compound & space group & case & theory & remark & result \\
\hline
K2TaBr6 & Fm-3m & - & MS2 & - & density of electronic states g(E) within roughly 0.2 eV on either side of the Fermi level 0.996 states/eV per atom \\
Hf6CoSe2 & P-62m & - & WC & - & density of electronic states g(E) within roughly 0.2 eV on either side of the Fermi level 0.543 states/eV per atom \\
Mg4ZrAg5 & P4/mmm & ε_biax = +1% in the (110) plane & vdW-DF3-opt1 & - & density of electronic states g(E) within roughly 0.2 eV on either side of the Fermi level 0.485 states/eV per atom \\
Sc3Sn & Pm-3m & - & HSE06 & - & density of electronic states g(E) within roughly 0.2 eV on either side of the Fermi level 1.700 states/eV per atom; average electron speed at the Fermi level 2.552 10⁵ m/s \\
Ti6NiAs2 & P-62m & - & HISS & - & density of electronic states g(E) within roughly 0.2 eV on either side of the Fermi level 0.540 states/eV per atom \\
TiMoCo & P3m1 & in the unit cell of WMoCo & LDA & - & density of electronic states g(E) within roughly 0.2 eV on either side of the Fermi level 1.373 states/eV per atom; average electron speed at the Fermi level 2.448 10⁵ m/s; DOS spin polarization near EF -10.76 %; largest atomic spin magnetic moment 0.720 Bohr magnetons \\
HfZr3NbN5 & Imm2 & - & PBEsol & - & density of electronic states g(E) within roughly 0.2 eV on either side of the Fermi level 0.352 states/eV per atom \\
CaLaCu2Pb2 & P-3m1 & - & PBEsol & - & density of electronic states g(E) within roughly 0.2 eV on either side of the Fermi level 0.457 states/eV per atom \\
Sc5PSe4 & I4/m & [100] axis strained uniaxially by +1.6% & SCAN & - & density of electronic states g(E) within roughly 0.2 eV on either side of the Fermi level 0.462 states/eV per atom \\
VFeIrNi & Pmmm & ε_biax = -0.5% in the (001) plane & optB86b-vdW & doubtful & density of electronic states g(E) within roughly 0.2 eV on either side of the Fermi level 0.679 states/eV per atom; average electron speed at the Fermi level 3.142 10⁵ m/s; DOS spin polarization near EF -28.71 %; largest atomic spin magnetic moment 1.892 Bohr magnetons \\
IrAl8 & I4/mmm & pressure: 20 GPa & r²SCAN & - & density of electronic states g(E) within roughly 0.2 eV on either side of the Fermi level 0.373 states/eV per atom \\
SmScP2 & R-3m & in the unit cell of LaScP2 & WC & - & density of electronic states g(E) within roughly 0.2 eV on either side of the Fermi level 3.596 states/eV per atom; average electron speed at the Fermi level 0.559 10⁵ m/s; DOS spin polarization near EF 94.34 %; largest atomic spin magnetic moment 5.364 Bohr magnetons \\
Sn3Ge2 & Cm & - & HSEsol & - & density of electronic states g(E) within roughly 0.2 eV on either side of the Fermi level 0.368 states/eV per atom \\
Ta4Mo3 & P6/mmm & - & r2SCAN-L & - & density of electronic states g(E) within roughly 0.2 eV on either side of the Fermi level 0.932 states/eV per atom \\
PdIn & Cmcm & - & vdW-DF3-opt2 & - & density of electronic states g(E) within roughly 0.2 eV on either side of the Fermi level 0.345 states/eV per atom \\
SmNi3B2 & P6/mmm & - & PBEsol+SOC & - & density of electronic states g(E) within roughly 0.2 eV on either side of the Fermi level 1.597 states/eV per atom; largest atomic spin magnetic moment 5.344 Bohr magnetons; maximum absolute site-resolved orbital moment m_orb 2.025 Bohr magnetons \\
Nb2MoNi & Fm-3m & - & BEEF-vdW & - & density of electronic states g(E) within roughly 0.2 eV on either side of the Fermi level 1.217 states/eV per atom; average electron speed at the Fermi level 3.179 10⁵ m/s; isotropic shear modulus μ (Hill approximation) 58.41 GPa; E_Hill 159.3 GPa; elastic stiffness coefficient c11 247.3 GPa; elastic stiffness coefficient c12 168.0 GPa \\
In3AlN3Sb & Pm & - & PBEsol & - & density of electronic states g(E) within roughly 0.2 eV on either side of the Fermi level 0.197 states/eV per atom \\
TiIr2Ge & Fm-3m & in the unit cell of FeIr2Ge & PBEsol & - & density of electronic states g(E) within roughly 0.2 eV on either side of the Fermi level 1.585 states/eV per atom; average electron speed at the Fermi level 2.076 10⁵ m/s \\
Rh & Fm-3m & +2% biaxial strain in the (110) plane & r²SCAN & - & density of electronic states g(E) within roughly 0.2 eV on either side of the Fermi level 1.342 states/eV per atom; average electron speed at the Fermi level 5.961 10⁵ m/s; elastic strain energy 19.67 meV/atom; average in-plane stress (σxx + σyy)/2 (tensile > 0) 10.86 GPa \\
CoCu2Al4 & C2/m & +3% biaxial strain in the (001) plane, other dimensions held & LDA & - & density of electronic states g(E) within roughly 0.2 eV on either side of the Fermi level 0.554 states/eV per atom \\
Cs2NaVI6 & P-3m1 & - & PBEsol & - & density of electronic states g(E) within roughly 0.2 eV on either side of the Fermi level 0.704 states/eV per atom; DOS spin polarization near EF 100 %; largest atomic spin magnetic moment 1.930 Bohr magnetons \\
BaPtPb3 & I4mm & - & HSE06 & doubtful & density of electronic states g(E) within roughly 0.2 eV on either side of the Fermi level 0.295 states/eV per atom \\
Cs2CrBr6 & Fm-3m & [110] axis strained uniaxially by +3% & PBEsol & - & density of electronic states g(E) within roughly 0.2 eV on either side of the Fermi level 1.166 states/eV per atom; DOS spin polarization near EF 68.05 %; largest atomic spin magnetic moment 2.198 Bohr magnetons; elastic strain energy 0.916 meV/atom; uniaxial stress σ (positive in tension) 0.307 GPa \\
Ti3Cu7 & C2/m & - & PBEsol & - & density of electronic states g(E) within roughly 0.2 eV on either side of the Fermi level 0.981 states/eV per atom \\
YPtAlGe & Cmcm & biaxially strained by -4.5% in the (001) plane, cell otherwise fixed & BEEF-vdW & - & density of electronic states g(E) within roughly 0.2 eV on either side of the Fermi level 0.439 states/eV per atom; elastic strain energy 65.07 meV/atom; average in-plane stress (σxx + σyy)/2 (tensile > 0) -12.99 GPa \\
Sc3Cu & Cmcm & - & AM05 & - & density of electronic states g(E) within roughly 0.2 eV on either side of the Fermi level 1.568 states/eV per atom \\
cerium disilicide (CeSi2) & I41/amd & in the unit cell of PuSi2 & optB88-vdW+SOC & - & density of electronic states g(E) within roughly 0.2 eV on either side of the Fermi level 1.608 states/eV per atom \\
Ti3In5 & Cmmm & - & PBEsol & - & density of electronic states g(E) within roughly 0.2 eV on either side of the Fermi level 0.653 states/eV per atom; isotropic shear modulus μ (Hill approximation) 51.63 GPa; E_Hill 131.2 GPa; Poisson's ratio νH in the Hill approximation 0.271; polycrystalline longitudinal sound velocity 4.627 km s⁻¹; polycrystalline shear wave velocity 2.593 km s⁻¹ \\
Ba6AlSbP & P-6 & - & r²SCAN & - & density of electronic states g(E) within roughly 0.2 eV on either side of the Fermi level 0.720 states/eV per atom \\
MgLaNi2Sb2 & P-3m1 & - & LDA & - & density of electronic states g(E) within roughly 0.2 eV on either side of the Fermi level 0.539 states/eV per atom \\
Ba2CuPd3Zn4 & C222 & [100] axis strained uniaxially by +1% & PBEsol & - & density of electronic states g(E) within roughly 0.2 eV on either side of the Fermi level 0.453 states/eV per atom; elastic strain energy 0.139 meV/atom; uniaxial stress σ (positive in tension) 0.266 GPa \\